First-principles data

Within r2SCAN meta-GGA, Rh2Ir (space group Immm) is found to have an rms Fermi velocity of 5.94 10⁵ m/s, a ħω_p,a of 8.90 eV, a plasma frequency along the b axis of 8.31 eV and a plasma frequency ω_p along c of 7.98 eV.
Within r2SCAN meta-GGA, BiTaS2 (space group P6_3/mmc) is found to have an rms Fermi velocity of 6.97 10⁵ m/s, a ħω_p,a of 6.07 eV, a plasma frequency along the b axis of 6.07 eV and a plasma frequency ω_p along c of 3.82 eV.
Within r2SCAN meta-GGA, Sc3HfN4 (space group P6_3/mmc) is found to have an rms Fermi velocity of 4.46 10⁵ m/s, a ħω_p,a of 2.99 eV, a plasma frequency along the b axis of 2.99 eV and a plasma frequency ω_p along c of 1.70 eV.
Pd3Sb2Te2 (space group R-3m) was studied in r2SCAN meta-GGA, where its rms Fermi velocity equals 5.31 10⁵ m/s, its ħω_p,a equals 4.30 eV, its plasma frequency along the b axis equals 4.30 eV and its plasma frequency ω_p along c equals 2.69 eV.
Sb2Te2I (space group I4/mmm) was studied in r2SCAN meta-GGA, where its rms Fermi velocity equals 12.18 10⁵ m/s, its ħω_p,a equals 6.81 eV, its plasma frequency along the b axis equals 6.81 eV, its plasma frequency ω_p along c equals 0.81 eV and its ħω_p,max − ħω_p,min (r²SCAN) equals 6.00 eV.
Within r2SCAN meta-GGA, InS (space group Fm-3m) is found to have an rms Fermi velocity of 8.17 10⁵ m/s, a ħω_p,a of 6.36 eV, a plasma frequency along the b axis of 6.36 eV and a plasma frequency ω_p along c of 6.36 eV.
Within r2SCAN meta-GGA, Nb3WTe6Se2 (space group Imm2) is found to have an rms Fermi velocity of 2.63 10⁵ m/s, a ħω_p,a of 2.21 eV, a plasma frequency along the b axis of 0.57 eV, a plasma frequency ω_p along c of 3.04 eV and an average plasma frequency parallel to the layers calculated with r2SCAN of 2.66 eV.
SrHo2Te3 (space group P-3m1) was studied in r2SCAN meta-GGA, where its rms Fermi velocity equals 5.16 10⁵ m/s and its intermediate plasma frequency ω_p normalized to the smallest ω_p equals 2.6.
Sc3Te2Se (space group R-3m) was studied in r2SCAN meta-GGA, where its rms Fermi velocity equals 2.99 10⁵ m/s, its ħω_p,a equals 3.04 eV, its plasma frequency along the b axis equals 3.04 eV and its plasma frequency ω_p along c equals 2.43 eV.
Within r2SCAN meta-GGA, CuSi2 (space group Fm-3m) is found to have an rms Fermi velocity of 11.64 10⁵ m/s, a ħω_p,a of 8.84 eV, a plasma frequency along the b axis of 8.84 eV and a plasma frequency ω_p along c of 8.84 eV.
Ag5Te4 (space group Pmm2) was studied in r2SCAN meta-GGA, where its rms Fermi velocity equals 4.87 10⁵ m/s, its ħω_p,a equals 3.78 eV, its plasma frequency along the b axis equals 3.93 eV and its plasma frequency ω_p along c equals 2.72 eV.
Within r2SCAN meta-GGA, Zn2AsSe (space group P-4m2) is found to have an rms Fermi velocity of 7.39 10⁵ m/s, a ħω_p,a of 4.74 eV, a plasma frequency along the b axis of 4.74 eV and a plasma frequency ω_p along c of 1.60 eV.
Within r2SCAN meta-GGA, Au2In4Bi (space group R-3m) is found to have an rms Fermi velocity of 10.22 10⁵ m/s, a ħω_p,a of 6.12 eV, a plasma frequency along the b axis of 6.12 eV and a plasma frequency ω_p along c of 6.78 eV.
Within r2SCAN meta-GGA, V3P2S (space group P63/mmc) is found to have an rms Fermi velocity of 3.18 10⁵ m/s, a ħω_p,a of 2.59 eV, a plasma frequency along the b axis of 2.59 eV and a plasma frequency ω_p along c of 2.58 eV.
Ti3O (space group R-3c) was studied in r2SCAN meta-GGA, where its rms Fermi velocity equals 2.23 10⁵ m/s, its ħω_p,a equals 1.72 eV, its plasma frequency along the b axis equals 1.72 eV and its plasma frequency ω_p along c equals 2.48 eV.
Within r2SCAN meta-GGA, ScHf3C4 (space group R-3m) is found to have an rms Fermi velocity of 5.84 10⁵ m/s, a ħω_p,a of 4.76 eV, a plasma frequency along the b axis of 4.76 eV and a plasma frequency ω_p along c of 3.68 eV.